Within DFT (r2SCAN), IrCo4Al5 (Cmmm) is found to have an average DOS within approximately ±0.2 eV of the Fermi level of 0.400 states/eV per atom.
Substitutional Ge on the As site in AsS4Sc4 (I4/m, tetragonal) (1 in every 4 substituted) was studied in hybrid DFT (HSE06), where its average DOS within approximately ±0.4 eV of the Fermi level equals 0.231 states/eV per atom.
Within vdW-DF2, a neutral vacant Se site (site 4 of 5) in NbS3Se5W3 (Pm, monoclinic) (simulation box of 24 atoms) (remark: doubtful: the average over energy may be far from the value at the Fermi level itself, and can even change the other way) is found to have an average DOS within approximately ±0.4 eV of the Fermi level of 0.201 states/eV per atom.
Substitutional Ni on the Al site in Al2Ir3Ta (P4/mmm, tetragonal) (1 in every 8 substituted) was studied in HISS (remark: doubtful), where its total spin magnetic moment of the cell equals 2.185 μB.